HfCo6Ge6 (space group P6/mmm) was studied in optB86b-vdW, where its electronic DOS in a window of about ±0.4 eV centered on the Fermi energy equals 0.686 states/eV per atom.
Within MS-PBEl, CrNi2Al (space group Pm-3m) (remark: not the ground state) is found to have an electronic DOS in a window of about ±0.4 eV centered on the Fermi energy of 0.785 states/eV per atom, a spin polarisation in the vicinity of the Fermi level of 10.31 % and a largest single-site spin moment (m$_{max}$) of 2.545 μB.
RhIn$_3$ (space group P4$_2$/mnm) was studied in DFT (r2SCAN), where its electronic DOS in a window of about ±0.4 eV centered on the Fermi energy equals 0.306 states/eV per atom.
Ta$_3$NbRu$_2$ (space group P1) was studied in r2SCAN+SOC (remark: doubtful: the cells may differ in a second way, such as a distortion that only some of them made, so their differences needn't come from the stated change), where its electronic DOS in a window of about ±0.4 eV centered on the Fermi energy equals 0.699 states/eV per atom.
Within LAK, Ti$_3$W$_3$Al$_2$C$_4$ (space group P3m1) (uniaxial ε_[0001] = +1.6%, ε$_⊥$ = 0) is found to have an electronic DOS in a window of about ±0.4 eV centered on the Fermi energy of 0.377 states/eV per atom.
Within MS2, Pd3Sn7 (space group Im-3m) is found to have an electronic DOS in a window of about ±0.4 eV centered on the Fermi energy of 0.516 states/eV per atom.
Zr$_3$IrCoNiAl$_3$ (space group P-62c) was studied in DFT (LDA), where its electronic DOS in a window of about ±0.4 eV centered on the Fermi energy equals 0.552 states/eV per atom.
Within DFT (PBEsol), Lu5TiZn6 (space group Immm) is found to have an electronic DOS in a window of about ±0.4 eV centered on the Fermi energy of 0.795 states/eV per atom, a spin polarisation in the vicinity of the Fermi level of 0.54 %, a shear modulus (VRH average) of 40.75 GPa, an E$_{VRH}$ of 104.5 GPa, a largest single-site spin moment (m$_{max}$) of 0.445 μB and a Poisson's ratio from the Hill-averaged bulk and shear moduli of 0.282.
Within DFT (r2SCAN), ZrAuSb (space group Pnma) is found to have an electronic DOS in a window of about ±0.4 eV centered on the Fermi energy of 0.406 states/eV per atom.
Sn$_2$In$_2$Te$_5$ (space group P-3m1) (P-3m1 site ordering, fraction of unlike pairs = 0%) was studied in rev-vdW-DF2, where its electronic DOS in a window of about ±0.4 eV centered on the Fermi energy equals 0.417 states/eV per atom and its energy measured from that of the P-3m1 ordering with an unlike-pair fraction of 29% equals -6.902 meV per atom.
Within DFT (PBEsol), Co$_5$Cu$_4$Ge$_2$Sb (space group P3m1) is found to have an electronic DOS in a window of about ±0.4 eV centered on the Fermi energy of 0.863 states/eV per atom, a spin polarisation in the vicinity of the Fermi level of -39.73 % and a largest single-site spin moment (m$_{max}$) of 1.388 μB.
Within optB88-vdW, TiTa$_3$SSe$_7$ (space group Pm) is found to have an electronic DOS in a window of about ±0.4 eV centered on the Fermi energy of 0.665 states/eV per atom.
Mo$_4$Cu$_3$O$_{12}$ (space group Im-3) was studied in hybrid DFT (HSE06), where its electronic DOS in a window of about ±0.4 eV centered on the Fermi energy equals 0.219 states/eV per atom.
Ir$_2$Ni$_2$Cu$_2$AlGa$_5$ (space group I4mm) (at 4 GPa) was studied in SCAN+rVV10, where its electronic DOS in a window of about ±0.4 eV centered on the Fermi energy equals 0.260 states/eV per atom.
Within DFT (r2SCAN), AgGaTe2 (space group Amm2) (-0.8% uniaxial strain along [010]) is found to have an electronic DOS in a window of about ±0.4 eV centered on the Fermi energy of 0.239 states/eV per atom, an energy relative to the unstrained structure of 0.178 meV per atom and a uniaxial stress σ (positive in tension) of -0.258 GPa.
Within DFT (PBEsol), VMnFeMg (space group F-43m) (remark: doubtful) is found to have an electronic DOS in a window of about ±0.4 eV centered on the Fermi energy of 0.874 states/eV per atom, a spin polarisation in the vicinity of the Fermi level of -62.39 % and a largest single-site spin moment (m$_{max}$) of 1.870 μB.